compound; symmetry; case; lab value; method; remark; result
TiMoTe4; -; sheet, +1% uniaxial strain along a shortest lattice vector; -; rev-vdW-DF2; -; density of states within about 0.2 eV of the Fermi energy 0.718 states/eV per atom
Ga3Al3PSb5; P3m1; -; -; PET-MAD-S 1.6 (machine-learned potential); -; average volume per atom 27.6 Å³/atom
CoNi3Si8; R-3m; uniaxial strain ∥ [100]: -2%; -; DFT-LDA; -; theoretical VBM–CBM gap 0.00 eV
TaVN2; P-6; -; -; DFT (PBE); -; heat of formation -1.11 eV per atom
ZrPdSi2; Pmc21; -; -; PET-OMat-S (machine-learned potential); -; heat of formation -0.56 eV per atom
Hf2TiVO8; Cm; (001)-plane biaxial strain: +1.2%; -; MACE-MPA-0+D3(BJ) (machine-learned potential); -; "strain energy per atom 2.809 meV per atom; average of the two in-plane principal stresses (tension taken as positive) 2.730 GPa"
SnPtSe4; -; isolated sheet, in-plane strain: +0.5%, biaxial; -; DFT (PBEsol); -; theoretical VBM–CBM gap 0.82 eV
ordered Ge0.5Si0.5O2; I41/amd; -; -; r2SCAN meta-GGA; -; average electron effective mass 0.29 m0
Mn3Sn; P63/mmc; antiferromagnetic order between adjacent (0001) planes; -; RPBE; -; net magnetization 0.00 μ_B/atom
AgVS2O8; C2/m; -; -; PBE+U; -; net magnetization 0.17 μ_B/atom
Cd; I4/mmm; -; Cd (P63/mmc): bulk modulus = 47.1 GPa; optB88-vdW; -; bulk modulus B0 40 GPa
Mg3ScGaO6; R3m; -; -; DFT (PBE); -; hole effective mass (harmonic mean over directions) 1.248 m0
In6Se7; P21/m; uniaxial strain ∥ [010]: +1.6%; -; DFT (PBEsol); -; "strain energy per atom 1.152 meV per atom; σ_uniaxial (tensile > 0) 0.915 GPa"
B4N3P; Imm2; -; -; rSCAN; doubtful: it includes the strain energy of another functional's geometry; heat of formation -0.61 eV per atom
6H-SiC; P63mc; initial space group P63mc, form 2; formation enthalpy = -65.2 kJ/mol (6H, 298 K); PBE+D3(BJ); doubtful: it includes the strain energy of another functional's geometry; heat of formation -0.32 eV per atom
Hg3SnS2Te2; P4/mmm; -; -; HSE06 hybrid DFT; -; theoretical VBM–CBM gap 0.00 eV
MoPtSeTe3; P3m1; -; -; r2SCAN meta-GGA; -; theoretical VBM–CBM gap 0.00 eV
ZrSi3O8; P-4m2; (001)-plane biaxial strain: -3%; -; DFT (PBEsol); -; "a-axis length 5.313 Å; lattice constant c 8.328 Å; D_calc 2.144 g/cm3; mean NN distance 1.638 Å; shortest O nearest-neighbour distance 1.610 Å; longest O–neighbour distance in the first coordination sphere 1.617 Å"
cubic SrTiO3; Pm-3m; -; formation enthalpy = -397 kcal/mol (perovskite, 298 K); SevenNet-l3i5 (machine-learned potential); -; heat of formation -3.14 eV per atom
ordered SnS0.75Se0.25; Cmmm; (001)-plane biaxial strain: +2.25%; -; DFT (PBEsol); -; "strain energy per atom 7.920 meV per atom; average of the two in-plane principal stresses (tension taken as positive) 2.289 GPa"
CaNiF5; C2/c; -; -; PBE+U; -; net magnetization 0.00 μ_B/atom
Fe2CoPt3Ni2; Pmm2; (001)-plane biaxial strain: +0.5%; -; EAM (force field); -; average volume per atom 12.2 Å³/atom
ordered GaSe0.5S0.5; P3m1; uniaxial strain ∥ [1-100]: +1%; -; PBE+D3(BJ); -; theoretical VBM–CBM gap 0.91 eV
Sc4AlInN6; C2/m; uniaxial strain ∥ [010]: +0.5%; -; DFT (PBEsol); -; "strain energy per atom 0.273 meV per atom; σ_uniaxial (tensile > 0) 1.777 GPa"